{"compound": "Ge₃Si₃N₈", "space_group": "P6̄", "system": "(0001) in-plane biaxial strain of +1%", "method": "DFT-PBEsol", "calculated Eg^dir [eV]": 2.776}